Calculated properties

- volume diffusion of hydrogen in ruthenium: RPBE+D4 (remark: the same calculation in r2SCAN missed its lab check) energy penalty for substitutional occupancy by H relative to its most stable state there 2.82 eV, interstitial H energy relative to the most stable H site there 0.00 eV
- hydrogen diffusion along the Σ5 (310)[001] symmetric tilt grain boundary in fcc gold: GGA-PBEsol (remark: the same calculation in r2SCAN missed its lab check) energy penalty for substitutional occupancy by H relative to its most stable state there 0.02 eV, interstitial H energy relative to the most stable H site there 0.00 eV